crystal, theory, r_Sc–Cl (new bond in product 1) [Å], first-product Mayer bond order for the newly created Sc–Cl bond, Hirshfeld charge of Sc in the first product [e], "Al-C distance (new bond, second product) [Å]", Mayer bond order (MBO) of the newly formed Al–C bond in the second product, Hirshfeld (stockholder) charge on the second product's Al atom [e]
gas-phase ligand exchange ScCp3 + AlCl3 → ScCp2Cl + AlCpCl2, ωB97X-D3(BJ), 2.37, 1.00, 0.44, 2.19, 2.18, 0.46